Computed values

Compound; Space group; System; Method; Remark; Ionization potential [eV]
BaScAuTe3 (010) surface; P2_1/m; d_slab = 13.0 Å; PBEsol; -; 4.6
Pd2GeO6; C2/m; 2D sheet, 2-layer-thick film; HSE06+D3(BJ); -; 9.3
In2SiS2Se; P-1; 2D sheet, 1-layer slab; SCAN; -; 5.3
Sr2MnO3F (100) surface; P4/nmm; d_slab = 7.6 Å; r²SCAN+rVV10; not the ground state; 3.8
SrZnOTe (11-20) surface; P6_3mc; d_slab = 8.3 Å; r²SCAN+D4; -; 5.0
In5P2As2Sb (010) surface; Cm; d_slab = 8.6 Å; mBEEF; -; 5.3
Li4SrBi2 (11-20) surface; R-3m; d_slab = 4.8 Å; r²SCAN+rVV10; -; 3.5
Mg2Cd3S5 (100) surface; I-4m2; d_slab = 4.1 Å; HSE12s; -; 6.9
SrCF (010) surface; C2/m; d_slab = 10.2 Å; HSEsol; -; 5.4
InGaTe3 (001) surface; P2_1/c; d_slab = 11.0 Å; MS1; -; 5.3
HfSSe; P2_1/m; 2D sheet, 1-layer slab; MGGAC; -; 6.5
NaIrS2; P-3m1; (11-20) surface, 7.3 Å film; SCAN+rVV10; -; 4.7
CuRuBr6; C2/m; 2D sheet, 1-layer slab; HSE06+D3(BJ); doubtful: this k-mesh is coarse for a metal; 6.9
Li2TeS3 (010) surface; P2_1/c; d_slab = 17.0 Å; PBEsol; -; 6.3
SrLaAgSe3 (001) surface; P2_1/m; d_slab = 9.7 Å; HISS+SOC; -; 5.6
Al5P3As2 (010) surface; Cm; d_slab = 3.9 Å; HISS; -; 6.7